DFT results

- glassy In2O3, one H2O molecule, at one cell's lowest site, centred 2.03 Å from the nearest atom of the undisturbed glass, closest contact H to O 1.31 Å, at rest: r2SCAN+rVV10 (remark: a learned potential made the glass; bonds of the glass change; for the intact gas, which may also react with the glass; the energy may include a settling of the glass) harmonic vibrational frequency of the guest's 7th highest mode with the glass atoms frozen 460 cm^-1, harmonic vibrational frequency of the guest's 8th highest mode with the glass atoms frozen 410 cm^-1, harmonic vibrational frequency of the guest's 9th highest mode with the glass atoms frozen 280 cm^-1
- bare Ge(100)-p(2×2) surface with asymmetric dimers, one impact of a neutral 15 eV Ar atom, incident along the normal, aimed at a point 0.1 Å from the middle of the widest gap between the top atoms, on a line that passes 1.88 Å from Ge 1.6 Å below the top and 0.26 Å from Ge 3.0 Å below the top, slab at 0 K, depths below the host's highest atom, negative above it: r2SCAN molecular dynamics (remark: one trajectory, not a mean) E_kin,slab(t = 220.3 fs) 1.63 eV, E_kin,slab(t = 556.3 fs) 3.04 eV
- a-HfO2/a-In2O3 stack, O vacancy with added 2 H (charge +4; 5.2 Å into the amorphous In2O3 from the interface; nearest its centre are O at 1.7 Å, In at 1.8 Å and O at 1.9 Å) in a stack: PBEsol on HSE06 geometries (remark: atoms' shifts narrowly missed their lab check; one small model of the interface; includes a wider rearrangement of the stack; an unsure alignment; the passivant doesn't stay bonded at the defect) defect-induced initial-state ΔEB(O 1s) for one atom at a distance of 2.6 Å from the defect center -0.09 eV, defect-induced initial-state ΔEB(O 1s) for one atom at a distance of 3.2 Å from the defect center 0.06 eV, defect-induced initial-state ΔEB(O 1s) for one atom at a distance of 3.5 Å from the defect center -0.08 eV, defect-induced initial-state ΔEB(In 3d) for one atom at a distance of 3.5 Å from the defect center 0.60 eV, defect-induced initial-state ΔEB(O 1s) for one atom at a distance of 3.6 Å from the defect center 1.33 eV, defect-induced initial-state In 3d binding-energy shift for one atom 3.9 Å from the defect center (lower-valued of 2 site types at that distance) 0.14 eV
- ZnTe (space group F-43m), interstitial Mn: r2SCAN+rVV10 nearest-neighbour Mn–Zn distance, charge state +2 2.77 Å